DFT results

According to DFT-r2SCAN, AlH7B2P2O13 in C2/c has an electric field gradient (EFG) Vzz at aluminum nuclei of -1.01 ×10²¹ V/m², a η of the EFG at Al of 0.31, a magnitude of CQ(Al) of 3.57 MHz, a highest-frequency Al NQR line of 1.05 MHz, an electric field gradient (EFG) Vzz at boron nuclei of -0.19 ×10²¹ V/m² and a η of the EFG at B of 0.54.
At the r2SCAN+U+rVV10 level, WBr3Cl in P-1 shows an electric field gradient (EFG) Vzz at tungsten nuclei of 26.7 ×10²¹ V/m², a η of the EFG at W of 0.53, an electric field gradient (EFG) Vzz at chlorine nuclei of -14.0 ×10²¹ V/m², a η of the EFG at Cl of 0.56, a magnitude of CQ(Cl) of 27.7 MHz and a highest-frequency Cl NQR line of 14.5 MHz.
At the DFT-r2SCAN level, Ta3NbIn2C2 in P3m1 shows an electric field gradient (EFG) Vzz at niobium nuclei of 4.33 ×10²¹ V/m², a η of the EFG at Nb of 0.00, a magnitude of CQ(Nb) of 33.5 MHz and a highest-frequency Nb NQR line of 5.59 MHz.
According to DFT-r2SCAN, Ba2In2Sn3 in C2/m has an electric field gradient (EFG) Vzz at barium nuclei of 3.56 ×10²¹ V/m², a η of the EFG at Ba of 0.81, a magnitude of CQ(Ba) of 20.3 MHz, a highest-frequency Ba NQR line of 11.2 MHz, an electric field gradient (EFG) Vzz at indium nuclei of -6.59 ×10²¹ V/m² and a η of the EFG at In of 0.38.
At the DFT-r2SCAN level, Y2Pt3GeSi4 in P-4m2 shows an electric field gradient (EFG) Vzz at yttrium nuclei of -2.57 ×10²¹ V/m², a η of the EFG at Y of 0.78, an electric field gradient (EFG) Vzz at germanium nuclei of -14.7 ×10²¹ V/m², a η of the EFG at Ge of 0.00, a magnitude of CQ(Ge) of 69.7 MHz and a highest-frequency Ge NQR line of 11.6 MHz.
At the DFT-r2SCAN level, Y2CrZnC in P4/mmm shows an electric field gradient (EFG) Vzz at zinc nuclei of -0.61 ×10²¹ V/m², a η of the EFG at Zn of 0.00, a magnitude of CQ(Zn) of 1.80 MHz, a highest-frequency Zn NQR line of 0.539 MHz, an electric field gradient (EFG) Vzz at carbon nuclei of -2.70 ×10²¹ V/m² and a η of the EFG at C of 0.00.
According to DFT-r2SCAN, YCuGa2 in R-3m has an electric field gradient (EFG) Vzz at gallium nuclei of -0.28 ×10²¹ V/m², a η of the EFG at Ga of 0.00, a magnitude of CQ(Ga) of 1.18 MHz and a highest-frequency Ga NQR line of 0.589 MHz.
At the r2SCAN+U+rVV10 level, Mg2CoCl6 in P-31m shows an electric field gradient (EFG) Vzz at magnesium nuclei of 0.26 ×10²¹ V/m², a η of the EFG at Mg of 0.00, a magnitude of CQ(Mg) of 1.27 MHz, a highest-frequency Mg NQR line of 0.382 MHz, an electric field gradient (EFG) Vzz at cobalt nuclei of 8.74 ×10²¹ V/m² and a η of the EFG at Co of 0.00.
At the DFT-r2SCAN level, ZnSiO3 in Ibam shows an electric field gradient (EFG) Vzz at zinc nuclei of 6.58 ×10²¹ V/m², a η of the EFG at Zn of 0.35, a magnitude of CQ(Zn) of 19.4 MHz, a highest-frequency Zn NQR line of 5.69 MHz, an electric field gradient (EFG) Vzz at silicon nuclei of -1.74 ×10²¹ V/m² and a η of the EFG at Si of 0.53.
According to r2SCAN+rVV10, Ba6Bi3Sb in P21/c has an electric field gradient (EFG) Vzz at antimony nuclei of 8.45 ×10²¹ V/m², a η of the EFG at Sb of 0.39, a magnitude of CQ(Sb) of 111 MHz and a highest-frequency Sb NQR line of 32.3 MHz.
At the r2SCAN+rVV10 level, C6H3ClN2O4 in P21/c shows an electric field gradient (EFG) Vzz at chlorine nuclei of 35.9 ×10²¹ V/m², a η of the EFG at Cl of 0.19, a magnitude of CQ(Cl) of 70.9 MHz and a highest-frequency Cl NQR line of 35.7 MHz.
At the r2SCAN+U level, Mn(HSO4)2 in P21/c shows an electric field gradient (EFG) Vzz at manganese nuclei of 1.71 ×10²¹ V/m², a η of the EFG at Mn of 0.30, a magnitude of CQ(Mn) of 13.6 MHz, a highest-frequency Mn NQR line of 4.01 MHz, an electric field gradient (EFG) Vzz at hydrogen nuclei of 3.13 ×10²¹ V/m² and a η of the EFG at H of 0.16.